DFT results

formula; space group; system; method; remark; result; experimental value
cubic Ru2W; Fd-3m; -; GGA-PBEsol; -; density of electronic states g(E) within roughly 0.2 eV on either side of the Fermi level 1.306 states/eV per atom; -
trigonal GaGe2SbTe5; P3m1; +1.5% biaxial strain in the (0001) plane; rSCAN; doubtful; density of electronic states g(E) within roughly 0.2 eV on either side of the Fermi level 0.193 states/eV per atom; -
Ba2ZrNbO6; P4/mmm; -1% uniaxial strain along [100]; GGA-PBE; -; "density of electronic states g(E) within roughly 0.2 eV on either side of the Fermi level 0.234 states/eV per atom; E_strained − E_unstrained 1.141 meV atom⁻¹; uniaxial tensile stress (negative in compression) -2.673 GPa"; -
CuMnTe2; R-3m; -; LDA; -; "density of electronic states g(E) within roughly 0.2 eV on either side of the Fermi level 0.421 states/eV per atom; Fermi velocity averaged over the Fermi surface 5.921 10⁵ m/s; spin polarization near the Fermi level 28.21 %; largest on-site spin moment 3.860 Bohr magnetons"; -
hexagonal CoNbS4; P-6m2; -; revPBE; -; density of electronic states g(E) within roughly 0.2 eV on either side of the Fermi level 0.745 states/eV per atom; -
rhombohedral C2GeSi5; R3m; +1% biaxial strain in the (0001) plane; GFN1-xTB (tight binding); doubtful: it relaxed to a cell whose proportions differ from the given one's by over 8%; "density of electronic states g(E) within roughly 0.2 eV on either side of the Fermi level 0.056 states/eV per atom; E_strained − E_unstrained 1.687 meV atom⁻¹; avg. in-plane stress (+ = tension) 1.882 GPa"; -
S2TaTe2Ti; -; 2D sheet, -2% biaxial strain in its plane; GGA-PBE; -; density of electronic states g(E) within roughly 0.2 eV on either side of the Fermi level 0.594 states/eV per atom; -
cubic SFMO (Sr2FeMoO6); Fm-3m; at 4.5 GPa; GGA-PBEsol; -; "density of electronic states g(E) within roughly 0.2 eV on either side of the Fermi level 0.165 states/eV per atom; spin polarization near the Fermi level -99.67 %; largest on-site spin moment 3.756 Bohr magnetons"; -
tetrataenite (FeNi); -; -3% biaxial strain in the (001) plane; GGA-PBE; -; "density of electronic states g(E) within roughly 0.2 eV on either side of the Fermi level 0.663 states/eV per atom; Fermi velocity averaged over the Fermi surface 4.384 10⁵ m/s; spin polarization near the Fermi level -19.39 %; largest on-site spin moment 2.408 Bohr magnetons"; unstrained Fe0.5Ni0.5 (alloy, Fm-3m): ordered moment = 2.54 μB (single crystal, for Fe, 300 K, disordered, neutron scattering)
trigonal AgInSn; P3m1; -; GGA-PBE; -; "density of electronic states g(E) within roughly 0.2 eV on either side of the Fermi level 0.439 states/eV per atom; Fermi velocity averaged over the Fermi surface 9.841 10⁵ m/s"; -
Co2Cu3Al2; R3m; -0.5% biaxial strain in the (0001) plane; GGA-PBEsol; -; "density of electronic states g(E) within roughly 0.2 eV on either side of the Fermi level 0.749 states/eV per atom; spin polarization near the Fermi level -49.10 %; largest on-site spin moment 1.621 Bohr magnetons; E_strained − E_unstrained 0.631 meV atom⁻¹; avg. in-plane stress (+ = tension) -1.620 GPa"; -
cubic cobalt monosilicide (CoSi); Pm-3m; on the lattice of RuSi; GGA-PBE; -; "density of electronic states g(E) within roughly 0.2 eV on either side of the Fermi level 0.655 states/eV per atom; Fermi velocity averaged over the Fermi surface 3.094 10⁵ m/s; spin polarization near the Fermi level -46.36 %; largest on-site spin moment 0.830 Bohr magnetons; intraband plasma frequency ωp (isotropic average) 5.275 eV; ρ0λ averaged over transport directions 11.92 10⁻¹⁶ Ω m²"; -
tetragonal Al2IrPt; P4/mmm; -; revTPSS; -; "density of electronic states g(E) within roughly 0.2 eV on either side of the Fermi level 0.236 states/eV per atom; Fermi velocity averaged over the Fermi surface 8.759 10⁵ m/s"; -
tetragonal CuInSn; I4mm; -; GGA-PBE; doubtful; "density of electronic states g(E) within roughly 0.2 eV on either side of the Fermi level 0.492 states/eV per atom; Fermi velocity averaged over the Fermi surface 9.580 10⁵ m/s"; -
AlBNAs; Pmm2; at 4 GPa; LDA; -; "density of electronic states g(E) within roughly 0.2 eV on either side of the Fermi level 0.191 states/eV per atom; Fermi velocity averaged over the Fermi surface 8.496 10⁵ m/s"; -
hexagonal CGe3; P63mc; -; LDA; -; density of electronic states g(E) within roughly 0.2 eV on either side of the Fermi level 0.177 states/eV per atom; -
Heusler LiNi2Sn; -; +2% biaxial strain in the (110) plane; r²SCAN; -; "density of electronic states g(E) within roughly 0.2 eV on either side of the Fermi level 0.614 states/eV per atom; Fermi velocity averaged over the Fermi surface 5.286 10⁵ m/s; E_strained − E_unstrained 6.785 meV atom⁻¹; avg. in-plane stress (+ = tension) 3.943 GPa"; -
La2FeAlO6; P4/mmm; at 1.5 GPa; RPBE; -; "density of electronic states g(E) within roughly 0.2 eV on either side of the Fermi level 0.290 states/eV per atom; spin polarization near the Fermi level -53.93 %"; -
orthorhombic InLiNiZr2; Cmmm; +0.5% biaxial strain in the (001) plane; GGA-PBE; -; "density of electronic states g(E) within roughly 0.2 eV on either side of the Fermi level 0.860 states/eV per atom; E_strained − E_unstrained 0.190 meV atom⁻¹; avg. in-plane stress (+ = tension) 0.389 GPa"; -
RuWO5; I4mm; -; PW91; -; density of electronic states g(E) within roughly 0.2 eV on either side of the Fermi level 0.587 states/eV per atom; -
tetragonal O6SnSr2Ta; P4/mmm; -; GGA-PBE; -; density of electronic states g(E) within roughly 0.2 eV on either side of the Fermi level 0.067 states/eV per atom; -
orthorhombic AuIrLa2Si2; Imm2; +3% uniaxial strain along [100]; r²SCAN+rVV10; -; density of electronic states g(E) within roughly 0.2 eV on either side of the Fermi level 0.617 states/eV per atom; -
fcc palladium; -; -; GGA-PBE; -; "density of electronic states g(E) within roughly 0.2 eV on either side of the Fermi level 2.231 states/eV per atom; Fermi velocity averaged over the Fermi surface 2.782 10⁵ m/s; shear modulus (VRH average) 43.69 GPa; VRH-averaged elastic modulus E 120.7 GPa; single-crystal elastic constant C11 201.7 GPa; single-crystal elastic constant C12 152.2 GPa"; shear modulus = 43 GPa (polycrystal), Young's modulus = 123 GPa (fcc), C11 = 224 GPa (single crystal, 298 K), C12 = 176 GPa (cubic, single crystal, 298 K, adiabatic)
trigonal MoNbS3Se; P3m1; +1.2% biaxial strain in the (10-10) plane; rev-vdW-DF2; -; "density of electronic states g(E) within roughly 0.2 eV on either side of the Fermi level 0.470 states/eV per atom; E_strained − E_unstrained 1.656 meV atom⁻¹; avg. in-plane stress (+ = tension) 1.320 GPa"; -
orthorhombic Cd2MgS5Sn2; Imm2; +1.6% biaxial strain in the (010) plane; GGA-PBEsol; -; "density of electronic states g(E) within roughly 0.2 eV on either side of the Fermi level 0.137 states/eV per atom; E_strained − E_unstrained 4.660 meV atom⁻¹; avg. in-plane stress (+ = tension) 2.277 GPa"; -
fcc lanthanum trihydride; -; +1% uniaxial strain along [110]; LDA (VWN); doubtful; density of electronic states g(E) within roughly 0.2 eV on either side of the Fermi level 0.036 states/eV per atom; -
MoReSe4; -; sheet, +1.5% uniaxial strain along a shortest lattice vector; rev-vdW-DF2; -; "density of electronic states g(E) within roughly 0.2 eV on either side of the Fermi level 0.502 states/eV per atom; E_strained − E_unstrained 1.918 meV atom⁻¹; uniaxial membrane stress (negative in compression) 1.233 N/m"; -
trigonal Nb2S3Se; P3m1; -; GGA-PBE; -; density of electronic states g(E) within roughly 0.2 eV on either side of the Fermi level 0.889 states/eV per atom; -
NiCuAl2; P4mm; -; LDA; -; "density of electronic states g(E) within roughly 0.2 eV on either side of the Fermi level 0.310 states/eV per atom; Fermi velocity averaged over the Fermi surface 6.679 10⁵ m/s"; -
monoclinic Ge2Si2Ti3V; Pm; -2.4% biaxial strain in the (010) plane; vdW-DF-cx; -; "density of electronic states g(E) within roughly 0.2 eV on either side of the Fermi level 0.529 states/eV per atom; E_strained − E_unstrained 13.86 meV atom⁻¹; avg. in-plane stress (+ = tension) -6.439 GPa"; -
tetragonal CaCu2Ge2; I4/mmm; on the lattice of CaCu2Si2; GGA-PBEsol; -; "density of electronic states g(E) within roughly 0.2 eV on either side of the Fermi level 0.283 states/eV per atom; intraband plasma frequency ωp (isotropic average) 6.252 eV; bare in-plane plasma frequency ωp,ab 5.693 eV; intraband plasma energy for polarisation parallel to the c axis 7.240 eV; ρ0λ averaged over transport directions 11.71 10⁻¹⁶ Ω m²; (ρλ)_ab 13.72 10⁻¹⁶ Ω m²"; -
monoclinic Al4BaGe4Zr; P2/m; -; r²SCAN; -; density of electronic states g(E) within roughly 0.2 eV on either side of the Fermi level 0.408 states/eV per atom; -